{"compound": "clean GaAs(110) slab", "system": "surface As atom (bonded to 3 Ga, and to Ta of the adsorbate; 0.1 Å below the adsorbate-free surface's top heavy atom) beside intact adsorbed Ta(NMe2)5, adsorbate coverage of 0.74 per nm²", "method": "r²SCAN+rVV10", "shortest As–Ga bond length [Å]": 2.41, "d_max(As–Ga) [Å]": 2.45, "r(As_surf–Ta_ads) [Å]": 2.99}